Calculated properties

Task: estimate the r2SCAN result for Y3CuO [Cmcm].
Answer: number of interstitial electrons per formula unit 0.13